Calculated properties

Task: estimate the r2SCAN+rVV10 result for the etch step (*Ge)3Ge(NH2) + HCl(g) → (*Ge)2GeCl(NH2) + *GeH (HCl breaking the Ge-Ge back bond) on H-terminated Ge(111) with one H per top-layer Ge atom (in-plane supercell area: 1.25 nm2) (remark: a proton is already shared or passed in the adsorbed state).
Answer: zero-point energy correction to the pre-reaction adsorption energy 0.16 eV